Simulation summary

- O vacancy near the monoclinic-HfO2(001)/amorphous-SiO2 interface, 0.7 Å into the monoclinic HfO2 from interface 1: TASK (remark: one site in one model; shallow levels aren't counted; the defect moves or rebonds away from this site; its rebonding leaves an atom further out short of a bond) stable charge state at EF = E_CBM of monoclinic HfO2 -2 e